Calculated properties

Formula, Symmetry, System, Theory, Remark, Result
an α-In2Se3-type monolayer of In2S2Se (S-In-S-In-Se from the bottom), -, "the polar form is the one with its fourfold metal below, in a form with sixfold metals and the middle anion off-centre, on the polar form's lattice", DFT (PBEsol), not checked against measurements, energy relative to the polar form 12.66 meV per 5-atom cell
4H-SiC, P63mc, "C on Si's site next to F on C's site, on the hexagonal site of Si and the quasi-cubic site of C, net spin 1 μB at charge +2 and 0 μB at charge +1", DD-r2SCAN, may be a broken-symmetry spin state, mass-weighted displacement ΔQ between the charge states (+2/+1) 3.46 amu^½ Å; largest displacement of an atom between the charge states (+2/+1) 0.69 Å
alpha-Al2O3, R-3c, "Cr(Al), charge +2, spin 1/2, about C1 symmetry, nucleus: Cr with 6 O at 1.68 to 1.98 Å, part of the defect and with the most spin", PBEsol on HSE06 geometries, not checked against measurements, quadrupole coupling eQVzz/h of ⁵³Cr -25.7 MHz
hexagonal MoC, P-6m2, "vacancy-assisted rhenium migration, on the Mo sublattice, in a pair with one Mo vacancy", PBEsol on r2SCAN geometries, not checked against measurements; a structure wasn't relaxed in its final electronic state; activation energies built on it missed their lab check, migration barrier (along [001]) 3.49 eV; upper bound on the migration barrier (in all three dimensions) 4.18 eV; top of the highest hop in which the guest moves (above the lowest guest-vacancy pair) 3.49 eV
aqueous-phase ligand exchange [Pb(C2H3O2)(H2O)3]⁺ + C2H3O2⁻ → [Pb(C2H3O2)2(H2O)] + 2 H2O, -, "ligand, in any protonation state: acetate", PBE0-D3(BJ)/SMD//B3LYP-D4 with no outer waters, the same calculation in ωB97M-V/SMD missed its lab check; the method's mean absolute error on like measurements is 10.0 log units, log10 of the binding constant at 25 °C 7.0
hexagonal Ru, P6_3/mmc, "Al-Ti complex formed by replacing two Ru atoms with one Al and one Ti, supercell size 96 sites, actual separation 5.05 Å, lattice-site separation 5.06 Å, 1 shared neighboring host atom", r2SCAN meta-GGA, -, change in the relaxation volume on pairing -0.1 Å³; largest displacement of a host atom 0.03 Å; Bader charge of Al 2.00 e; shortest Al-Ru distance 2.65 Å; displacement of Al off the lattice site 0.00 Å; Bader charge of Ti 1.43 e
β-Ga2O3, C2/m, "Sr on Ga's site, charge +2, spin 3/2, on the Ga site with 6 O at a mean 2.00 Å, about Cs symmetry, nucleus: Ga with 4 O at 1.81 to 1.87 Å, 3.89 Å from the atom with the most spin, mean of 2 alike", PBEsol on HSE06 geometries, "a lower, rearranged state exists; a state with opposed spins is lower; the ground state is unsure; the sign means little, as η is near 1", quadrupole coupling eQVzz/h of ⁶⁹Ga -28.5 MHz
the reactant complex of the gas-phase reaction CoCp(CO) + Si(OH)3(Si(OH)3) → Co(Si(OH)3)2Cp(CO), -, "triplet; second reactant: a molecular model of an oxygen vacancy, which is an Si-Si bond; surface modeled: silica", ωB97X-D3(BJ), -, entropy at 298 K and 1 bar relative to the separated reactants -179.1 J/(mol K); Co-O distance (additional bond between the two reactants) 2.22 Å; Co-O Mayer bond order (additional bond between the two reactants) 0.23; total Hirshfeld charge on the first reactant's atoms -0.10 e; net spin population on the first reactant's atoms 1.95
interstitial B at the coincidence interface of Si-terminated CoSi2(111) with β-Si3N4(0001), -, "areal solute density 1/0.49 nm⁻², commensurate 4:1 surface cells, θ = 0°, ε(Si3N4) = -1.2%, -1.2%", RPBE, "the same calculation in r2SCAN missed its lab check; an idealized interface, with no sites tried inside the Si3N4; it's nearly two separate defects in one place; depends on the coverage, as the cell is narrow; the fracture surfaces are metastable", Rice-Wang change in the work of separation per solute atom (negative if embrittling) (solute on the CoSi2 fracture surface) -0.31 eV
bond-breaking step MoO2Br2* → MoO2Br* + bromine adatom on molybdenum (321) with a preadsorbed NH density of 12.6 nm⁻², -, cell cross-section 1.11 nm^2, r2SCAN+rVV10//rev-vdW-DF2, the same calculation in rev-vdW-DF2 missed its lab check on clean surfaces' barriers; it may split as it lands; a ligand has nearly left the adsorbed molecule, activation barrier from the adsorbed reactant 0.18 eV
"HF2⁻-induced cleavage of the Sn-O bond in the Sn(CH3)(OH)2-OSn(OH)2CH3 cluster model of a tin-oxo resist, in aqueous solution", -, "microsolvated by 3 additional H2O, etchant at 1 M, associative route (new group binds the metal first), not the lowest identified", LC-ωPBE-D3(BJ)/SMD//B3LYP-D4, "this method missed its lab check; the metal has fewer neighbors than in many solids, so may react far more easily than its film; the metal may hold too few waters; ωB97M-V's barriers on metals are below measured ones; forms with a further bridge, which can be much lower, were left out", Gibbs energy barrier at 25 °C (largest rise from the reactants or any minimum reached first) 27.7 kJ/mol
diamond-cubic Ge, Fd-3m, "Al(Ge)-N(Ge) complex, spin-polarized, total moment 0 μB at charge state 0 and 1 μB at charge state -1", HISS, one charge is never the lowest (negative U), mass-weighted displacement ΔQ between the charge states (0/-1) 6.11 amu^½ Å; largest displacement of an atom between the charge states (0/-1) 0.58 Å
amorphous In-Ga-O with In:Ga = 1:1, -, "In atom (bonded to 6 O; 3.38 Å from the defect) at an O vacancy holding two H (charge 0; as two H on metals; the missing O was bonded to 3 In and 1 Ga; nearest metals In at 1.9 Å, In at 2.1 Å, Ga at 2.4 Å, In at 2.5 Å and In at 3.9 Å)", r2SCAN meta-GGA, not checked against measurements; a learned potential made the glass; with the core hole its sign may differ, initial-state In 1s binding-energy shift (relative to its element's mean in the defect-free film) -0.28 eV; initial-state In 1s binding-energy shift (relative to the same atom without the defect) 0.25 eV
Σ = 3 (112)/[1-10] symmetric tilt boundary in CsCl-structured IrAl, -, "loaded normal to the GB at 0 K, lateral dimensions fixed, 40-site bicrystal, minimum width 4.2 Å, GB spacing 12 Å, 450 eV cutoff, strain relative to the clean bicrystal length, tension positive", r2SCAN meta-GGA, -, normal stress (at 0% strain) 0.0 GPa; normal stress (at 3% strain) 11.1 GPa; normal stress (at 6% strain) 19.2 GPa; normal stress (at 9% strain) 25.2 GPa; normal stress (at 12% strain) 29.4 GPa; normal stress (at 13.5% strain) 30.9 GPa
amorphous Ga-Zn-O with Ga:Zn = 1:1, -, "Ga atom (bonded to 4 O; 3.28 Å from the defect) at interstitial H (charge -1; as H on metal; nearest metals Zn at 1.6 Å, Zn at 1.8 Å, Ga at 2.9 Å, Zn at 3.2 Å and Zn at 3.3 Å)", r2SCAN meta-GGA, "not checked against measurements; a learned potential made the glass; usually not the lowest form at this charge; without the cell's charged background, about 0.2 eV higher per unit of positive charge; with the core hole its sign may differ", initial-state Ga 1s binding-energy shift (relative to its element's mean in the defect-free film) -0.10 eV; initial-state Ga 1s binding-energy shift (relative to the same atom without the defect) -0.03 eV
trigonal Ta2N, P-3m1, "freestanding 1.96-nm-thick (0001)-oriented thin film, 12 atomic layers thick, terminated on each side by Ta 1.26 Å above the next N plane before relaxation, current in the [11-20] direction at 300 K", PBEsol + non-self-consistent spin-orbit coupling on rescaled r2SCAN geometries, not checked against measurements, ballistic conductance per width 14.8 G₀/nm; ballistic conductance per cross-sectional area 0.589 ×10¹⁵ S/m²; ratio to the bulk's ballistic conductance per area 0.900; ratio to the bulk's conductivity (at the same constant relaxation time) 0.606
"Cl-substituted hexagonal La2O3(0001), initially bare, with 5.8 O per nm² each swapped for 2 Cl", -, 1.20 nm^2 surface supercell, r2SCAN+rVV10, "a rebuilt layer, which a real surface needn't reach", shift of the vacuum level from the unmodified surface (against the potential deep in the slab) 1.19 eV
zinc-blende GaP, F-43m, "Sb on Ga's site, in its lowest form at each charge", HSE06 hybrid DFT, not checked against measurements, "isotropic principal value of the elastic dipole (positive if it expands the crystal) (charge +1, Fermi level at the valence band top) 8.5 eV"
amorphous Ga-Zn oxide (Ga:Zn = 5:1), -, "O atom (neighbours Ga at 1.82 Å (which has 4 O), Ga at 1.92 Å (5 O), Ga at 1.98 Å (5 O)), defect-free, quenched sample 6, 1 eV broadening, energy scale calibrated to ZnO's measured peak", r2SCAN with half a core hole, such values missed their lab check; a learned potential made the glass, onset of the O K-edge absorption (where the cross-section reaches 0.25 Mb) 532.67 eV; centroid of the O K-edge absorption (over 528 to 548 eV) 539.31 eV; peak energy of the O K-edge absorption (1st of 3 peaks) 535.0 eV; peak energy of the O K-edge absorption (2nd of 3 peaks) 539.7 eV; peak energy of the O K-edge absorption (3rd of 3 peaks) 542.7 eV
the reaction HCOOH* → HCOO* + H* on Rh(211) precovered with 1.7 (EtCp) per nm², -, 1.78 nm² cell, harmonic transition-state theory on r2SCAN+rVV10//rev-vdW-DF2, the same calculation in rev-vdW-DF2 missed its lab check on clean surfaces' barriers; any barrier to entering the layer is left out; the slab's lower magnetic state isn't used, "log10 of the reaction probability per collision from the gas (300 °C, if the layer doesn't block it) 0.0"
hexagonal AlN, P6_3mc, "calcium on the aluminum sublattice at a threading screw dislocation with b = [0001], b = [0001], line direction [0001], lowest-energy core found, one defect every 10.0 Å along the line", r2SCAN meta-GGA, this method missed its lab check in Si, "binding energy to the dislocation (positive if they attract, Fermi level 1.18 eV above the valence band) 4.62 eV; binding energy to the dislocation (positive if they attract, Fermi level 3.33 eV above the valence band) 4.21 eV"
non-crystalline sp² BN, -, "reaction B-N + HBr → B-Br + H-N of one molecule with one B-N bond, minimum from a search over such bonds", r2SCAN on r2SCAN+rVV10 geometries, the same calculation in r2SCAN+rVV10 missed its lab check on reaction energies; the glass is a bond-switching model, "reaction energy (from the free gas and the empty glass, negative if favourable) -1.65 eV"
"fluorinated monoclinic HfO2(001), with 7.6 bridging F per nm²", -, "C atom (bonded to O and Mo; one of 6 alike) of intact adsorbed Mo(CO)6, coverage 0.95 per nm²", HSE06 ΔSCF on r2SCAN+rVV10 geometries, "its lab check passed, but had no case like this; one of several forms of this termination; the surface is metastable, as it has a lower form", "core-level C 1s binding energy (from the vacuum level of the adsorbate-free surface, calibrated to one measured line) 293.99 eV"
amorphous In-Ga-O with In:Ga = 3:1, -, "O atom (bonded to 3 In and 1 Ga; 2.94 Å from the defect) at an O vacancy holding one H (charge +1; as H on metal; the missing O was bonded to 4 In; nearest metals In at 2.0 Å, In at 2.2 Å, In at 2.4 Å, In at 2.6 Å and In at 3.3 Å)", HSE06 on r2SCAN geometries, such values missed their lab check; a learned potential made the glass, quadrupole coupling C_Q of ¹⁷O -0.77 MHz